First-principles data

SiO2(101) (α-cristobalite, 4.9 single silanols/nm²), band of the O-H stretch of hydrogen-bonded OH bonded to Si (one mode per cell) at the reacting site after the step O-H* + Ir(EtCp)(cod) → O-Ir(cod)* + EtCpH (cod = 1,5-cyclooctadiene), cell area 1.6 nm² by DFT (PBEsol) (remark: not checked against measurements; another conformer than in r2SCAN+rVV10; the product may have lower forms; rough, from few k-points) -> infrared intensity per cell, sum of the two in-plane polarizations 1400 km/mol